Computed values

Calculations on LiLaHfTiO<sub>6</sub> (F-43m) with DFT-LDA (remark: doubtful) yield an electron effective mass m* of 0.63 mₑ.

Calculations on ordered W<sub>0.5</sub>Mo<sub>0.5</sub>Se<sub>2</sub> (P-6m2) ((0001)-plane biaxial strain: +1.6%) with TASK yield an electron effective mass m* of 0.73 mₑ.

Calculations on SnSi<sub>2</sub>O<sub>6</sub> (C2) ((001)-plane biaxial strain: -1.5%) with GGA-PBE yield an electron effective mass m* of 0.63 mₑ.

With GGA-PBEsol, we obtain for Ga<sub>2</sub>AsCl (Pmn2<sub>1</sub>) ((001)-plane biaxial strain: -1%) (remark: doubtful) an electron effective mass m* of 0.46 mₑ.